## InGaZnO4 (R3m) with B on 6.25% of the Ga sites (7.7×10²⁰ cm⁻³), crystal with Ga and Zn in separate layers, periodic array of neutral dopants, at the undoped r2SCAN lattice, site symmetry m, no spin-orbit coupling
r2SCAN results
remark: not checked against measurements
rms electron–impurity matrix element times supercell volume at momentum transfer 0.60 Å⁻¹, 1.09 eV from the band edge: 22 eV Å³

## rutile GeO₂ (P42/mnm) doped with Ce on 2.08% of the Ge sites (7.5×10²⁰ cm⁻³), periodic charge-neutral dopants, lattice of the undoped crystal from r2SCAN, site point group mmm, no spin-orbit coupling
LAK on r²SCAN geometries results
remark: not checked against measurements; another form is close in energy, and other methods may prefer it
rms electron–impurity matrix element times supercell volume at momentum transfer 0.62 Å⁻¹, 1.07 eV from the band edge: 39 eV Å³

## Te_P-doped InAlP₂ (P-4m2) at 1.56% site fraction, 3.4×10²⁰ Te/cm³, ordered alloy, periodically repeated neutral dopants, lattice constants fixed at the undoped r2SCAN values, no SOC
TASK on r²SCAN geometries results
remark: not checked against measurements
rms electron–impurity matrix element times supercell volume at momentum transfer 1.11 Å⁻¹, 0.14 eV from the band edge: 120 eV Å³

## Si3Ge (P-4m2) with C on 1.56% of the Ge sites (1.9×10²⁰ cm⁻³), ordered alloy, periodic array of neutral dopants, at the undoped r2SCAN lattice, no spin-orbit coupling
TASK on r²SCAN geometries results
remark: not checked against measurements
rms electron–impurity matrix element times supercell volume at momentum transfer 0.40 Å⁻¹, 0.20 eV from the band edge: 20 eV Å³

## ZnO:Ge (P63mc, [Ge] = 1.2×10²¹ cm⁻³, 2.78% of Zn sites), neutral dopants in a periodic supercell, lattice constants fixed at the undoped r2SCAN values, 3m site symmetry, without SOC
LAK on r²SCAN geometries results
remark: not checked against measurements; another form is close in energy, and other methods may prefer it
rms electron–impurity matrix element times supercell volume at momentum transfer 0.60 Å⁻¹, 1.05 eV from the band edge: 110 eV Å³

## InN:O (P63mc, [O] = 2.0×10²¹ cm⁻³, 6.25% of N sites), periodically repeated neutral dopants, lattice constants fixed at the undoped r2SCAN values, no SOC
HSE06 on r²SCAN geometries results
remark: not checked against measurements
rms electron–impurity matrix element times supercell volume at momentum transfer 0.55 Å⁻¹, 1.44 eV from the band edge: 45 eV Å³

## antimony-doped diamond (Fd-3m, 0.781% of C sites substituted, 1.4×10²¹ cm⁻³), periodically repeated neutral dopants, lattice constants fixed at the undoped r2SCAN values, no SOC
r2SCAN results
remark: not checked against measurements
rms electron–impurity matrix element times supercell volume at momentum transfer 0.88 Å⁻¹, 0.00 eV from the band edge: 51 eV Å³

## GaAlAs2 (P-4m2) with S on 3.12% of the As sites (6.8×10²⁰ cm⁻³), ordered alloy, periodic array of neutral dopants, at the undoped r2SCAN lattice, no spin-orbit coupling
TASK on r²SCAN geometries results
remark: not checked against measurements
rms electron–impurity matrix element times supercell volume at momentum transfer 1.11 Å⁻¹, 0.00 eV from the band edge: 92 eV Å³